Calculated properties

Al4CuRu (R-3m), neutral ruthenium-on-copper antisite, 24-atom cell, from the pure elements | DFT (LDA) (remark: doubtful: it includes the strain energy of another functional's geometry) | E_form -0.20 eV